{"compound": "Mg2AsH", "space_group": "P21/m", "method": "r2SCAN", "b-axis hole mass mh,b [mₑ]": 0.25, "hole effective mass along [001] [mₑ]": 0.85}
{"compound": "triclinic Ag₃AuF₁₂", "space_group": "P1̄, No. 2", "method": "r2SCAN", "C11 [GPa]": 35.0, "C12 [GPa]": 29.2, "C13 [GPa]": 2.6, "C22 [GPa]": 51.5, "C23 [GPa]": 8.5, "C33 [GPa]": 68.6}
{"compound": "Ca5Ga2Al", "space_group": "I4/mcm", "method": "r2SCAN", "density of electronic states at εF [per eV per atom]": 0.54}
{"compound": "monoclinic Na₃Ca₂SbS₆", "space_group": "C2/m, No. 12", "method": "r²SCAN shifted to the HSE06 gap", "refractive index extrapolated to infinite wavelength": 2.27, "ε_inf": 5.15, "real part of the complex refractive index at 589 nm": 2.66, "long-wavelength Δn": 0.076, "birefringence (λ = 589 nm)": 0.267, "direct absorption onset at α = 1 μm⁻¹ [eV]": 1.96}
{"compound": "orthorhombic Ba₄PtSi₃", "space_group": "Pmm2, No. 25", "method": "r2SCAN", "C11 [GPa]": 50.4, "C12 [GPa]": 20.5, "C13 [GPa]": 19.0, "C22 [GPa]": 66.3, "C23 [GPa]": 27.6, "C33 [GPa]": 50.6}
{"compound": "monoclinic K₂ThS₃", "space_group": "C2/m, No. 12", "method": "r²SCAN+rVV10", "average QTAIM charge of K [e]": 0.81, "average QTAIM charge of Th [e]": 2.37, "average QTAIM charge of S [e]": -1.33}
{"compound": "monoclinic KLaTi₂O₆", "space_group": "C2/c, No. 15", "method": "r2SCAN", "m*h (20° off [101]) [mₑ]": 5.2, "b-axis hole mass mh,b [mₑ]": 5.9, "m*h (11° off [101̄]) [mₑ]": 6.2}
{"compound": "monoclinic UOI₃", "space_group": "C2/m, No. 12", "method": "r²SCAN+rVV10", "average QTAIM charge of U [e]": 2.35, "average QTAIM charge of O [e]": -1.18, "average QTAIM charge of I [e]": -0.39}